{"formula": "La4C5Cl2", "sg": "C2/m", "case": "structure optimized with r2SCAN, axes chosen so that a > c > b", "xc": "r2SCAN + Boltzmann transport with a constant mean free path", "remark": "this method missed its lab check; the bands' parts of the mean Hall coefficient nearly cancel, so unequal scattering could change even its sign", "295 K Hall concentration (unsigned, from the mean Hall coefficient) [×10²² cm⁻³]": 1.49, "Hall mobility μH at 295 K per nanometer of mean free path [cm2/V·s]": 1.45}
{"formula": "YNi2P2", "sg": "I4/mmm", "case": "r2SCAN lattice parameters and atomic positions", "xc": "LAK + Boltzmann transport with a constant mean free path", "remark": "the same calculation in r2SCAN missed its lab check", "295 K Hall concentration (unsigned, from the mean Hall coefficient) [×10²² cm⁻³]": 2.15, "Hall mobility μH at 295 K per nanometer of mean free path [cm2/V·s]": 1.85}
{"formula": "Ti8C5", "sg": "R-3m", "case": "r2SCAN lattice parameters and atomic positions", "xc": "r2SCAN + Boltzmann transport with a constant mean free path", "remark": "this method missed its lab check; the bands' parts of the mean Hall coefficient nearly cancel, so unequal scattering could change even its sign", "295 K Hall concentration (unsigned, from the mean Hall coefficient) [×10²² cm⁻³]": 1.77, "Hall mobility μH at 295 K per nanometer of mean free path [cm2/V·s]": 1.08}
{"formula": "BaIr2B2", "sg": "I4/mmm", "case": "r2SCAN lattice parameters and atomic positions", "xc": "LAK + Boltzmann transport with a constant mean free path", "remark": "the same calculation in r2SCAN missed its lab check", "295 K Hall concentration (unsigned, from the mean Hall coefficient) [×10²² cm⁻³]": 2.85, "Hall mobility μH at 295 K per nanometer of mean free path [cm2/V·s]": 0.818}
{"formula": "BaAg2", "sg": "P6/mmm", "case": "r2SCAN lattice parameters and atomic positions", "xc": "LAK + Boltzmann transport with a constant mean free path", "remark": "the same calculation in r2SCAN missed its lab check", "295 K Hall concentration (unsigned, from the mean Hall coefficient) [×10²² cm⁻³]": 0.784, "Hall mobility μH at 295 K per nanometer of mean free path [cm2/V·s]": 3.46}
{"formula": "γ-titanium monoaluminide", "case": "r2SCAN lattice parameters and atomic positions", "xc": "HSE06 + Boltzmann transport with a constant mean free path", "remark": "the same calculation in r2SCAN missed its lab check", "295 K Hall concentration (unsigned, from the mean Hall coefficient) [×10²² cm⁻³]": 18.7, "Hall mobility μH at 295 K per nanometer of mean free path [cm2/V·s]": 0.346}
{"formula": "Na2CdPb", "sg": "F-43m", "case": "r2SCAN lattice parameters and atomic positions", "xc": "r2SCAN + Boltzmann transport with a constant mean free path", "remark": "this method missed its lab check; the bands' parts of the mean Hall coefficient nearly cancel, so unequal scattering could change even its sign", "295 K Hall concentration (unsigned, from the mean Hall coefficient) [×10²² cm⁻³]": 0.334, "Hall mobility μH at 295 K per nanometer of mean free path [cm2/V·s]": 2.88}
{"formula": "CaGa4", "sg": "I4/mmm", "case": "r2SCAN lattice parameters and atomic positions", "xc": "PBEsol + Boltzmann transport with a constant mean free path", "remark": "the same calculation in r2SCAN missed its lab check; so anisotropic that a polycrystal's value can lie far from the mean", "295 K Hall concentration (unsigned, from the mean Hall coefficient) [×10²² cm⁻³]": 3.33, "Hall mobility μH at 295 K per nanometer of mean free path [cm2/V·s]": 0.906}
{"formula": "YNiSn", "sg": "Pnma", "case": "relaxed using the r2SCAN functional, b the shortest axis and c the longest", "xc": "PBEsol + Boltzmann transport with a constant mean free path", "remark": "the same calculation in r2SCAN missed its lab check; so anisotropic that a polycrystal's value can lie far from the mean", "295 K Hall concentration (unsigned, from the mean Hall coefficient) [×10²² cm⁻³]": 2.47, "Hall mobility μH at 295 K per nanometer of mean free path [cm2/V·s]": 1.44}
{"formula": "CaPdIn4", "sg": "Cmcm", "case": "r2SCAN cell and atomic positions, with b > c > a", "xc": "PBEsol + Boltzmann transport with a constant mean free path", "remark": "the same calculation in r2SCAN missed its lab check", "295 K Hall concentration (unsigned, from the mean Hall coefficient) [×10²² cm⁻³]": 3.57, "Hall mobility μH at 295 K per nanometer of mean free path [cm2/V·s]": 1.09}
{"formula": "Y2Pd2In", "sg": "P4/mbm", "case": "r2SCAN lattice parameters and atomic positions", "xc": "r2SCAN + SOC + Boltzmann transport with a constant mean free path", "remark": "the same calculation in r2SCAN missed its lab check", "295 K Hall concentration (unsigned, from the mean Hall coefficient) [×10²² cm⁻³]": 8.75, "Hall mobility μH at 295 K per nanometer of mean free path [cm2/V·s]": 0.365}
{"formula": "CaPd3O4", "sg": "Pm-3n", "case": "r2SCAN lattice parameters and atomic positions", "xc": "LAK + Boltzmann transport with a constant mean free path", "remark": "the same calculation in r2SCAN missed its lab check; it has a gap, or nearly one, in some functional, so may be no metal", "295 K Hall concentration (unsigned, from the mean Hall coefficient) [×10²² cm⁻³]": 0.283, "Hall mobility μH at 295 K per nanometer of mean free path [cm2/V·s]": 1.66}
{"formula": "fluorite-type LaH2", "sg": "Fm-3m", "case": "r2SCAN structure", "xc": "r2SCAN + SOC + Boltzmann transport with a constant mean free path", "remark": "the same calculation in r2SCAN missed its lab check", "295 K Hall concentration (unsigned, from the mean Hall coefficient) [×10²² cm⁻³]": 44.0, "Hall mobility μH at 295 K per nanometer of mean free path [cm2/V·s]": 0.0817}
{"formula": "SrNi4Sn2", "sg": "I4/mcm", "case": "r2SCAN lattice parameters and atomic positions", "xc": "HSE06 + Boltzmann transport with a constant mean free path", "remark": "the same calculation in r2SCAN missed its lab check", "295 K Hall concentration (unsigned, from the mean Hall coefficient) [×10²² cm⁻³]": 7.69, "Hall mobility μH at 295 K per nanometer of mean free path [cm2/V·s]": 0.554}
{"formula": "SrHg3", "sg": "P6_3/mmc", "case": "r2SCAN lattice parameters and atomic positions", "xc": "r2SCAN + Boltzmann transport with a constant mean free path", "remark": "this method missed its lab check", "295 K Hall concentration (unsigned, from the mean Hall coefficient) [×10²² cm⁻³]": 3.80, "Hall mobility μH at 295 K per nanometer of mean free path [cm2/V·s]": 1.18}
{"formula": "Nb7Ru6B8", "sg": "P6/m", "case": "r2SCAN lattice parameters and atomic positions", "xc": "r2SCAN + SOC + Boltzmann transport with a constant mean free path", "remark": "the same calculation in r2SCAN missed its lab check; so anisotropic that a polycrystal's value can lie far from the mean", "295 K Hall concentration (unsigned, from the mean Hall coefficient) [×10²² cm⁻³]": 2.53, "Hall mobility μH at 295 K per nanometer of mean free path [cm2/V·s]": 1.04}
{"formula": "nickeline (nickel monoarsenide)", "sg": "P6_3/mmc", "case": "r2SCAN lattice parameters and atomic positions", "xc": "PBEsol + Boltzmann transport with a constant mean free path", "remark": "the same calculation in r2SCAN missed its lab check; the lattice has imaginary phonons at 295 K in one or more functionals; the mean Hall coefficient's sign depends on the scattering that is assumed", "295 K Hall concentration (unsigned, from the mean Hall coefficient) [×10²² cm⁻³]": 13.6, "Hall mobility μH at 295 K per nanometer of mean free path [cm2/V·s]": 0.567}
{"formula": "TiCuSi", "sg": "Pnma", "case": "relaxed using the r2SCAN functional, b the shortest axis and c the longest", "xc": "PBEsol + Boltzmann transport with a constant mean free path", "remark": "the same calculation in r2SCAN missed its lab check", "295 K Hall concentration (unsigned, from the mean Hall coefficient) [×10²² cm⁻³]": 2.14, "Hall mobility μH at 295 K per nanometer of mean free path [cm2/V·s]": 1.59}
{"formula": "LaIr2", "sg": "Fd-3m", "case": "r2SCAN lattice parameters and atomic positions", "xc": "HSE06 + Boltzmann transport with a constant mean free path", "remark": "the same calculation in r2SCAN missed its lab check", "295 K Hall concentration (unsigned, from the mean Hall coefficient) [×10²² cm⁻³]": 1.65, "Hall mobility μH at 295 K per nanometer of mean free path [cm2/V·s]": 1.23}
{"formula": "Y2Mo3Si4", "sg": "P2_1/c", "case": "r2SCAN-optimized geometry with lattice parameters c < a < b", "xc": "r2SCAN + Boltzmann transport with a constant mean free path", "remark": "this method missed its lab check", "295 K Hall concentration (unsigned, from the mean Hall coefficient) [×10²² cm⁻³]": 0.430, "Hall mobility μH at 295 K per nanometer of mean free path [cm2/V·s]": 2.74}
{"formula": "LuNiGa4", "sg": "Cmcm", "case": "r2SCAN cell and atomic positions, with b > c > a", "xc": "HSE06 + Boltzmann transport with a constant mean free path", "remark": "the same calculation in r2SCAN missed its lab check; so anisotropic that a polycrystal's value can lie far from the mean", "295 K Hall concentration (unsigned, from the mean Hall coefficient) [×10²² cm⁻³]": 2.41, "Hall mobility μH at 295 K per nanometer of mean free path [cm2/V·s]": 1.61}
{"formula": "YIr3", "sg": "R-3m", "case": "r2SCAN lattice parameters and atomic positions", "xc": "r2SCAN + Boltzmann transport with a constant mean free path", "remark": "this method missed its lab check; the bands' parts of the mean Hall coefficient nearly cancel, so unequal scattering could change even its sign", "295 K Hall concentration (unsigned, from the mean Hall coefficient) [×10²² cm⁻³]": 7.68, "Hall mobility μH at 295 K per nanometer of mean free path [cm2/V·s]": 0.563}
{"formula": "IrIn3", "sg": "Pnma", "case": "r2SCAN-optimized geometry with lattice parameters c < a < b", "xc": "r2SCAN + SOC + Boltzmann transport with a constant mean free path", "remark": "the same calculation in r2SCAN missed its lab check", "295 K Hall concentration (unsigned, from the mean Hall coefficient) [×10²² cm⁻³]": 2.78, "Hall mobility μH at 295 K per nanometer of mean free path [cm2/V·s]": 0.907}
{"formula": "LaPdIn2", "sg": "Cmcm", "case": "r2SCAN cell and atomic positions, with b > c > a", "xc": "HSE06 + Boltzmann transport with a constant mean free path", "remark": "the same calculation in r2SCAN missed its lab check", "295 K Hall concentration (unsigned, from the mean Hall coefficient) [×10²² cm⁻³]": 3.28, "Hall mobility μH at 295 K per nanometer of mean free path [cm2/V·s]": 1.07}
{"formula": "Lu2ReC2", "sg": "Pnma", "case": "relaxed using the r2SCAN functional, b the shortest axis and c the longest", "xc": "HSE06 + Boltzmann transport with a constant mean free path", "remark": "the same calculation in r2SCAN missed its lab check", "295 K Hall concentration (unsigned, from the mean Hall coefficient) [×10²² cm⁻³]": 1.73, "Hall mobility μH at 295 K per nanometer of mean free path [cm2/V·s]": 1.39}
{"formula": "WNiP", "sg": "P-62m", "case": "r2SCAN lattice parameters and atomic positions", "xc": "r2SCAN + Boltzmann transport with a constant mean free path", "remark": "this method missed its lab check", "295 K Hall concentration (unsigned, from the mean Hall coefficient) [×10²² cm⁻³]": 1.29, "Hall mobility μH at 295 K per nanometer of mean free path [cm2/V·s]": 3.09}
{"formula": "Sr2Pt2In", "sg": "C2/c", "case": "structure optimized with r2SCAN, axes chosen so that a > c > b", "xc": "r2SCAN + SOC + Boltzmann transport with a constant mean free path", "remark": "the same calculation in r2SCAN missed its lab check", "295 K Hall concentration (unsigned, from the mean Hall coefficient) [×10²² cm⁻³]": 1.11, "Hall mobility μH at 295 K per nanometer of mean free path [cm2/V·s]": 1.24}
{"formula": "Pt3O4 (triplatinum tetroxide)", "sg": "Pm-3n", "case": "r2SCAN lattice parameters and atomic positions", "xc": "PBEsol + Boltzmann transport with a constant mean free path", "remark": "the same calculation in r2SCAN missed its lab check", "295 K Hall concentration (unsigned, from the mean Hall coefficient) [×10²² cm⁻³]": 7.00, "Hall mobility μH at 295 K per nanometer of mean free path [cm2/V·s]": 0.529}
{"formula": "L21 CuAuZn2", "case": "r2SCAN lattice parameters and atomic positions", "xc": "HSE06 + Boltzmann transport with a constant mean free path", "remark": "the same calculation in r2SCAN missed its lab check; the lattice has imaginary phonons at 295 K in one or more functionals", "295 K Hall concentration (unsigned, from the mean Hall coefficient) [×10²² cm⁻³]": 12.2, "Hall mobility μH at 295 K per nanometer of mean free path [cm2/V·s]": 0.634}
{"formula": "BaPd2Sb2", "sg": "I4/mmm", "case": "r2SCAN structure", "xc": "HSE06 + Boltzmann transport with a constant mean free path", "remark": "the same calculation in r2SCAN missed its lab check; without dispersion, so weakly bound layers or chains may lie too far apart", "295 K Hall concentration (unsigned, from the mean Hall coefficient) [×10²² cm⁻³]": 14.7, "Hall mobility μH at 295 K per nanometer of mean free path [cm2/V·s]": 0.268}
{"formula": "LaIr2As2", "sg": "P4/nmm", "case": "r2SCAN structure", "xc": "LAK + Boltzmann transport with a constant mean free path", "remark": "the same calculation in r2SCAN missed its lab check", "295 K Hall concentration (unsigned, from the mean Hall coefficient) [×10²² cm⁻³]": 2.04, "Hall mobility μH at 295 K per nanometer of mean free path [cm2/V·s]": 1.46}
{"formula": "LaB2C2", "sg": "P4/mbm", "case": "r2SCAN structure", "xc": "r2SCAN + SOC + Boltzmann transport with a constant mean free path", "remark": "the same calculation in r2SCAN missed its lab check", "295 K Hall concentration (unsigned, from the mean Hall coefficient) [×10²² cm⁻³]": 2.02, "Hall mobility μH at 295 K per nanometer of mean free path [cm2/V·s]": 1.79}